{"formula": "clean nickel (111) surface", "case": "ordered monolayer of the thiol C12H26S (R-SH → RS* + ½ H2, R = dodecyl), 3.85 molecules/nm², 1 per cell", "xc": "r²SCAN+rVV10 on rev-vdW-DF2 geometries", "remark": "this kind of calculation missed its lab check; such changes were mostly too negative", "work function shift ΔΦ on coating [eV]": -1.89}
{"formula": "bare (0001) surface of α-Al₂O₃", "case": "ordered monolayer of the phosphonic acid C6H2F5O3P (R-PO(OH)2 → RPO3H* + H*, R = pentafluorophenyl, H* on a surface anion), 3.41 molecules/nm², 2 per cell", "xc": "BEEF-vdW on rev-vdW-DF2 geometries", "remark": "this kind of calculation missed its lab check; such changes were mostly too negative; protons moved, so the layer isn't quite the equation's product; includes a rearrangement of the surface", "change in work function after coating, taken as the vacuum-level step with band bending neglected [eV]": 1.43}
{"formula": "clean monoclinic ZrO₂(-111)", "case": "ordered monolayer of the carboxylic acid C12H24O3 (R-COOH → RCOO* + H*, R = 11-hydroxyundecyl, H* on a surface anion), 2.25 molecules/nm², 1 per cell", "xc": "optB88-vdW on rev-vdW-DF2 geometries", "remark": "this kind of calculation missed its lab check; such changes were mostly too negative", "change in work function after coating, taken as the vacuum-level step with band bending neglected [eV]": -1.99}
{"formula": "clean rutile TiO₂ (110) surface", "case": "ordered monolayer of the thiol C6H5F9S (R-SH → RS* + H*, R = 1H,1H,2H,2H-perfluorohexyl, H* on a surface anion), 2.61 molecules/nm², 1 per cell", "xc": "optB88-vdW on rev-vdW-DF2 geometries", "remark": "this kind of calculation missed its lab check; sensitive to the slab's thickness; such changes were mostly too negative", "change in work function after coating, taken as the vacuum-level step with band bending neglected [eV]": 0.16}